First-principles data

1. Y7BiSe5 in Cmcm, #63: r2SCAN+rVV10 Y 4d partial density of states at the Fermi level per eV per Y atom 0.79, Bi 6s partial density of states at the Fermi level per eV per Bi atom 0.010, Bi 6p partial density of states at the Fermi level per eV per Bi atom 0.067, Se 4p partial density of states at the Fermi level per eV per Se atom 0.062
2. BaAg2F8 in I-4, #82: r2SCAN meta-GGA EFG V_zz (Ag) -18.5 ×10²¹ V/m², EFG asymmetry parameter η at the Ag site 0.08
3. Ba2MnTe2F2 in P-4m2, #115: r2SCAN+rVV10 C11 85.6 GPa, C12 24.8 GPa, C13 36.4 GPa, C33 47.7 GPa, C44 30.5 GPa, C66 21.3 GPa
4. SrPd5Sb2 in Immm, #71: r2SCAN meta-GGA absolute value of eQV_zz/h at the antimony nucleus 204 MHz, highest nuclear quadrupole resonance frequency of antimony 55.3 MHz
5. KSb(SO4)2 in P21/c, #14: r2SCAN meta-GGA per-atom electron population of the occupied K(3p) states 6.0, occupied K 3p band centre relative to the VBM -10.36 eV, per-atom electron population of the occupied Sb(5s) states 1.7, occupied Sb 5s band centre relative to the VBM -5.64 eV, per-atom electron population of the occupied Sb(5p) states 1.4, occupied Sb 5p band centre relative to the VBM -4.22 eV
6. Zr3Ru in Immm, #71: r2SCAN meta-GGA Zr 4d partial density of states at the Fermi level per eV per Zr atom 0.98, Ru 4d partial density of states at the Fermi level per eV per Ru atom 0.34
7. Sc2Pt2Bi in P4/mbm, #127: r2SCAN meta-GGA worst-axis ρ_0λ 25.0 ×10⁻¹⁶ Ω m²
8. RaZr(PO4)2 in C2/m, #12: r2SCAN shifted to the HSE06 gap absorption threshold for vertical transitions at α = 1 μm⁻¹ 6.28 eV, computed excess of the optical onset over the energy gap 0.12 eV, absorption threshold for vertical transitions at α = 10 μm⁻¹ 6.64 eV, absorption coefficient at 589 nm from direct transitions 0.00 per μm, maximum theoretical PV efficiency for a 0.5-micrometer-thick absorber (direct absorption only) 0.0 %